* MgF2(110), top Mg atom (originally bonded to 5 F) carrying 2 acac (the surface has 2 F fewer), 1.58 nm² cell: r2SCAN+rVV10 (remark: a state may be metastable) Bader charge of the Mg atom 1.80 e, total Bader charge of the ligands -1.75 e, outward displacement of the Mg atom 0.11 Å, length of the Mg atom's shortest bond to the surface 1.99 Å, number of the Mg atom's remaining bonds to the surface 5
* (10-14)-oriented MgCl2 surface, top Mg atom (originally bonded to 5 Cl) carrying 1 Me2amd (the surface has 1 Cl fewer; Me2amd = N,N'-dimethylacetamidinate), 1.56 nm² cell: r2SCAN+rVV10 Bader charge of the Mg atom 1.74 e, total Bader charge of the ligands -0.83 e, outward displacement of the Mg atom 0.41 Å, length of the Mg atom's shortest bond to the surface 2.48 Å, number of the Mg atom's remaining bonds to the surface 4
* corundum (Al2O3), magnesium in an interstitial position: r2SCAN meta-GGA Bader charge of the Mg atom (defect charge +2) 1.72 e
* corundum-type Ga2O3, magnesium in an interstitial position: r2SCAN meta-GGA Bader charge of the Mg atom (defect charge +2) 1.73 e
* AlIn3As4 (space group P-43m), magnesium in an interstitial position, an ordered alloy: r2SCAN+rVV10 Bader charge of the Mg atom (defect charge +2) 1.63 e
* clean AlN(10-10), neutral Mg atom on Al's site, 1.23 nm² cell: r2SCAN+rVV10 (remark: a carrier lies partly on the slab's underside) Bader charge of the Mg atom (in the top atomic layer) 1.70 e, Bader charge of the Mg atom (in the second atomic layer) 1.70 e, Bader charge of the Mg atom (in the third atomic layer) 1.69 e, Bader charge of the Mg atom (in the fourth atomic layer) 1.69 e, Bader charge of the Mg atom (in the sixth atomic layer) 1.69 e
* Al7InN8 (space group Cm), magnesium in an interstitial position, an ordered alloy: r2SCAN meta-GGA Bader charge of the Mg atom (defect charge +2) 1.68 e
* Al7GaN8 (space group Cm), magnesium in an interstitial position, an ordered alloy: r2SCAN meta-GGA (remark: this charge state isn't settled) Bader charge of the Mg atom (defect charge +2) 1.67 e, Bader charge of the Mg atom (defect charge 0) 1.68 e, Bader charge of the Mg atom (defect charge -1) 1.66 e, Bader charge of the Mg atom (defect charge -2) 1.67 e
* Si2CN4 (space group Aea2), magnesium in an interstitial position: r2SCAN meta-GGA (remark: this charge state isn't settled) Bader charge of the Mg atom (defect charge +2) 1.75 e, Bader charge of the Mg atom (defect charge +1) 1.74 e, Bader charge of the Mg atom (defect charge -1) 1.72 e, Bader charge of the Mg atom (defect charge -2) 1.69 e, Bader charge of the Mg atom (defect charge -4) 1.68 e
* YAG (Al5Y3O12), magnesium on the aluminum site, on the 16a site with 6 O neighbours at a mean 1.92 Å: r2SCAN meta-GGA Bader charge of the Mg atom (defect charge +1) 1.75 e, Bader charge of the Mg atom (defect charge -1) 1.76 e
* Al3YN4 (space group Cm), magnesium in an interstitial position, an ordered alloy: r2SCAN meta-GGA Bader charge of the Mg atom (defect charge +2) 1.69 e, Bader charge of the Mg atom (defect charge 0) 1.70 e
* diamond-cubic Ge, magnesium in an interstitial position: r2SCAN meta-GGA Bader charge of the Mg atom (defect charge +2) 1.64 e
* LiNbO3-type TaLiO3, magnesium in an interstitial position: r2SCAN meta-GGA (remark: the guest may have taken a host atom's site) Bader charge of the Mg atom (defect charge +2) 1.76 e
* zinc blende InAs (space group F-43m), magnesium on the indium site: r2SCAN+rVV10 Bader charge of the Mg atom (defect charge -1) 1.59 e
* alpha-GeTe (space group R3m), interstitial Mg: r2SCAN+rVV10 Bader charge of the Mg atom (defect charge +2) 1.63 e, Bader charge of the Mg atom (defect charge 0) 1.61 e
* zinc blende AlAs, magnesium on the aluminum site: r2SCAN meta-GGA Bader charge of the Mg atom (defect charge -1) 1.60 e